Computed values

crystal & symmetry & system & method & remark & work function [eV] \\
\hline
(0 1 0)-oriented PdPtSi$_2$ surface & P2$_1$/m, #11 & 3.6-Å-thick slab & DFT (r2SCAN) & - & 5.06 \\
(1 0 0)-oriented Ga$_3$RhCa surface & I4mm, #107 & 10.5-Å-thick slab & optB88-vdW & - & 3.97 \\
(1 0 0)-oriented Ga$_3$V surface & I4/mmm, #139 & 5.5-Å-thick slab & hybrid DFT (HSE06) & doubtful: the cell may not be fully relaxed & 4.48 \\
(11$\bar{2}$0)-oriented NiFe$_2$Mn surface & P3m1, #156 & 7.3-Å-thick slab & DFT-PBEsol & doubtful & 4.24 \\